DFT results

cubic GaSb(110)/cubic Cs2PbCl6(110)
functional: r2SCAN+rVV10 with HSE06 band edges
valence band discontinuity ΔEv (positive if higher in GaSb): 2.74 eV
conduction band discontinuity ΔEc (positive if higher in GaSb): 0.933 eV

trigonal SnSe2(0001)/monoclinic Gd3BiO3(001)
functional: r2SCAN+rVV10 with HSE06 band edges
remark: 4f levels left out
valence band discontinuity ΔEv (positive if higher in SnSe2): -1.73 eV
conduction band discontinuity ΔEc (positive if higher in SnSe2): -1.08 eV

rhombohedral RbDyS2(10-14)/cubic Cu2O(110)
functional: r2SCAN+rVV10 with HSE06 band edges
remark: 4f levels left out
valence band discontinuity ΔEv (positive if higher in RbDyS2): -1.02 eV
conduction band discontinuity ΔEc (positive if higher in RbDyS2): 0.169 eV

P-3m1 AgScSe2(0001) on Pmn21 Ag3PSe4(010)
functional: r2SCAN+rVV10 with HSE06 band edges
valence band discontinuity ΔEv (positive if higher in AgScSe2): 0.343 eV
conduction band discontinuity ΔEc (positive if higher in AgScSe2): 0.366 eV

Pnma LaInO3(110) on Pbcn CaNb2O6(100)
functional: r2SCAN+rVV10 with HSE06 band edges
valence band discontinuity ΔEv (positive if higher in LaInO3): -0.0652 eV
conduction band discontinuity ΔEc (positive if higher in LaInO3): -1.00 eV

cubic GaP(110)/monoclinic HfSe3(001)
functional: r2SCAN+rVV10 with HSE06 band edges
valence band discontinuity ΔEv (positive if higher in GaP): 0.576 eV
conduction band discontinuity ΔEc (positive if higher in GaP): 1.96 eV

cubic PbSe(100)/cubic SrS(100)
functional: r2SCAN+rVV10 with HSE06 band edges
valence band discontinuity ΔEv (positive if higher in PbSe): 1.70 eV
conduction band discontinuity ΔEc (positive if higher in PbSe): -1.41 eV

hexagonal MoSe2(0001)/cubic BaSnO3(100)
functional: r2SCAN+rVV10 with HSE06 band edges
valence band discontinuity ΔEv (positive if higher in MoSe2): 1.06 eV
conduction band discontinuity ΔEc (positive if higher in MoSe2): -0.122 eV

rhombohedral LaCuO2(01-12)/hexagonal YCuO2(11-20)
functional: r2SCAN+rVV10 with HSE06 band edges
valence band discontinuity ΔEv (positive if higher in LaCuO2): -0.311 eV
conduction band discontinuity ΔEc (positive if higher in LaCuO2): -0.423 eV

Pnma AlO2H(100) on P-4m2 CdZnTe2(001) [zincblende (100)]
functional: r2SCAN+rVV10 with HSE06 band edges
valence band discontinuity ΔEv (positive if higher in AlO2H): -3.52 eV
conduction band discontinuity ΔEc (positive if higher in AlO2H): 2.81 eV

P3m1 CuScS2(11-20) on Immm CsS(101)
functional: r2SCAN+rVV10 with HSE06 band edges
valence band discontinuity ΔEv (positive if higher in CuScS2): 0.696 eV
conduction band discontinuity ΔEc (positive if higher in CuScS2): -0.159 eV

rhombohedral MgPSe3(0001)/tetragonal CuGaSe2(101)
functional: r2SCAN+rVV10 with HSE06 band edges
valence band discontinuity ΔEv (positive if higher in MgPSe3): -0.915 eV
conduction band discontinuity ΔEc (positive if higher in MgPSe3): 0.723 eV

cubic InAs(110)/cubic GaSb(110)
functional: r2SCAN+rVV10 with HSE06 band edges
valence band discontinuity ΔEv (positive if higher in InAs): -0.572 eV
conduction band discontinuity ΔEc (positive if higher in InAs): -0.896 eV
observed: the interface of GaSb with InAs: valence band offset 0.51 eV (in size, (100) face, InAs grown on GaSb at about 500 C, optical), conduction band offset 0.92 eV (in size)

rhombohedral NaErS2(0001)/orthorhombic Ca2Ge(100), fit 2
functional: r2SCAN+rVV10 with HSE06 band edges
remark: 4f levels left out
valence band discontinuity ΔEv (positive if higher in NaErS2): -3.11 eV
conduction band discontinuity ΔEc (positive if higher in NaErS2): -0.670 eV

cubic Cu3TaSe4(110)/tetragonal CuGaS2(101)
functional: r2SCAN+rVV10 with HSE06 band edges
valence band discontinuity ΔEv (positive if higher in Cu3TaSe4): 0.0128 eV
conduction band discontinuity ΔEc (positive if higher in Cu3TaSe4): 0.224 eV

tetragonal Ca2ZnN2(001)/cubic BN(100)
functional: r2SCAN+rVV10 with HSE06 band edges
valence band discontinuity ΔEv (positive if higher in Ca2ZnN2): -0.695 eV
conduction band discontinuity ΔEc (positive if higher in Ca2ZnN2): -4.89 eV

rhombohedral MgCN2(01-12)/tetragonal CaMoO4(101)
functional: r2SCAN+rVV10 with HSE06 band edges
valence band discontinuity ΔEv (positive if higher in MgCN2): 1.10 eV
conduction band discontinuity ΔEc (positive if higher in MgCN2): 1.30 eV

P-4m2 Si3Ge(110) [diamond structure (100)] on Fm-3m AgCl(100)
functional: r2SCAN+rVV10 with HSE06 band edges
valence band discontinuity ΔEv (positive if higher in Si3Ge): 1.13 eV
conduction band discontinuity ΔEc (positive if higher in Si3Ge): -0.404 eV

SnSe(010) [Cmcm]/tetragonal Pb2ZrTiO6(110) [perovskite (100)]
functional: r2SCAN+rVV10 with HSE06 band edges
valence band discontinuity ΔEv (positive if higher in SnSe): 1.83 eV

rhombohedral NaErS2(10-14)/hexagonal MoSe2(0001)
functional: r2SCAN+rVV10 with HSE06 band edges
remark: 4f levels left out
valence band discontinuity ΔEv (positive if higher in NaErS2): -0.448 eV
conduction band discontinuity ΔEc (positive if higher in NaErS2): 1.29 eV

tetragonal Cu2CdSiTe4(110)/hexagonal MoSe2(0001)
functional: r2SCAN+rVV10 with HSE06 band edges
valence band discontinuity ΔEv (positive if higher in Cu2CdSiTe4): 0.494 eV
conduction band discontinuity ΔEc (positive if higher in Cu2CdSiTe4): 0.232 eV

I222 Ag2BaSnS4(001) on R-3c Al2O3(01-12)
functional: r2SCAN+rVV10 with HSE06 band edges
valence band discontinuity ΔEv (positive if higher in Ag2BaSnS4): 3.42 eV
conduction band discontinuity ΔEc (positive if higher in Ag2BaSnS4): -3.45 eV

tetragonal MgF2(110)/orthorhombic BaMgF4(010)
functional: r2SCAN+rVV10 with HSE06 band edges
valence band discontinuity ΔEv (positive if higher in MgF2): 0.466 eV
conduction band discontinuity ΔEc (positive if higher in MgF2): 0.633 eV

F-43m GaP(100) on P63/mmc Na3Sb(10-11), fit 3
functional: r2SCAN+rVV10 with HSE06 band edges
valence band discontinuity ΔEv (positive if higher in GaP): 0.148 eV
conduction band discontinuity ΔEc (positive if higher in GaP): 1.47 eV